formula  symmetry  method  remark  net magnetic moment [μB/atom]  experimental value
MgAl$_2$Ge$_2$O$_8$  P$\bar{1}$  r²SCAN+rVV10  -  0.00  -
Fe$_3$InGe$_2$  P6/mmm  r2SCAN  -  0.00  -
NaAgPdSe2  C2/m  r²SCAN+rVV10  -  0.00  -
Hf2NbTe2  I4/mmm  optB86b-vdW  -  0.00  -
LiNiZn$_3$  Cmcm  r2SCAN  -  0.00  -
Ca$_6$MgAg$_2$  Immm  r2SCAN  -  0.00  -
Ba$_5$Hf$_4$S$_{13}$  I4/mmm  r²SCAN+rVV10  -  0.00  -
ZnFeF$_4$  Cmmm  r²SCAN+U  -  0.00  -
ZrGeTe4  Cmc21  optB86b-vdW  -  0.00  -
Cd$_2$Zn$_2$Te$_3$Se  C2  r²SCAN+rVV10  -  0.00  -
Ir$_3$S$_8$  R$\bar{3}$  PBEsol  -  0.00  -
stannite Ag$_2$ZnSnTe$_4$  -  r2SCAN  -  0.00  -
AgPtPS$_2$  Cmc2$_1$  HSE06+D3  -  0.00  -
ordered Zr$_{0.8}$Ti$_{0.2}$N  I4/m  r2SCAN  -  0.00  -
ordered NiGe$_{0.125}$Si$_{0.875}$  P$\bar{1}$  r2SCAN  -  0.00  -
Rh$_2$Sn$_3$S$_3$  R$\bar{3}$  r²SCAN+rVV10  -  0.00  -
CaGeO3 perovskite  Pnma  r2SCAN  -  0.00  -
Tl$_2$GeSe$_3$  P$\bar{1}$  r²SCAN+rVV10  -  0.00  -
Y$_2$Bi  I4/mmm  r²SCAN+rVV10  -  0.39  -
Hf$_2$Co$_6$B  Fm$\bar{3}$m  r2SCAN  -  0.32  -
Ag$_2$GeSe$_2$S  Cmc2$_1$  HSE06+D3  -  0.00  -
Ca$_2$NiAl$_4$Ge$_2$  I4/mmm  r2SCAN  -  0.00  -
TaNb12In3  Fm-3  r2SCAN  -  0.00  -
MgMn(CO3)2  R-3  r²SCAN+U  -  0.00  -
BiSbS$_3$  Pnma  r²SCAN+rVV10  -  0.00  -
Fe$_7$Ge$_5$O$_{18}$  P1  r²SCAN+U+rVV10  the magnetic order is undecided  0.13  -
Sc$_3$CoRu$_2$  Cmmm  r2SCAN  -  0.00  -
Ca2AlTiO5  Ima2  r2SCAN  the magnetic order is undecided  0.11  -
Al$_2$Te$_5$  C2/m  rev-vdW-DF2  -  0.00  -
Y3FeO6  Cmc21  r²SCAN+U  -  0.50  -
Ba2Bi2O5  P21/c  r²SCAN+rVV10  -  0.00  -
half-Heusler VCoSb  -  r2SCAN  -  0.33  saturation moment per atom 0.06 μB (C1b, annealed at 850 C, weak itinerant ferromagnet, static magnetization)